First-principles data

At the r2SCAN on HSE06 geometries level, the Al–N complex (Al_{Hf}–N_{O}) in ferroelectric orthorhombic HfO2 (charge +3, spin 1/2, on the O site with 3 Hf at a mean 2.10 Å, about C1 symmetry, nucleus: Hf with 7 O at 2.08 to 2.28 Å, 3.01 Å from the atom with the most spin) (remark: the electron may be partly the host's own; the isotropic part lacks core polarization) shows an A_iso(¹⁷⁷Hf) of 6.17 MHz and a ¹⁷⁷Hf anisotropic hyperfine parameter b (A∥ = a + 2b) of 0.94 MHz.